Formula; Symmetry; Case; Functional; Remark; D(E) averaged from about 0.4 eV below to about 0.4 eV above EF [states/eV per atom]
Zr3Se; I-4; -; r2SCAN+D3(BJ); -; 0.730
NbV2; Fd-3m; substitutional Ti impurity at the Nb site (Ti_Nb), 1 of 8 replaced; MS-B86bl; -; 1.347
Pd6SnSb2; P-62m; -; r2SCAN+SOC; doubtful; 0.364
Ba4Mg2RhCu; P-6m2; substitutional Au impurity at the Cu site (AuCu), 1 of 4 replaced; mBEEF; -; 0.838
Nb3WMo4; P4/mmm; substitutional Ta impurity at the Mo site (TaMo) (8-fold site), doped with 12.5% tantalum; HSE12s; -; 0.525
TiTaB3; Cmcm; neutral Ta-on-Ti antisite, 50-atom cell; HSE06; -; 0.162
Hf3Zr2Se6Te4; P3m1; neutral Zr vacancy (site 2 of 2), 45-atom cell; OFR2; -; 0.192
V5MoSi2; P-4m2; -; GGA-PBEsol; -; 1.076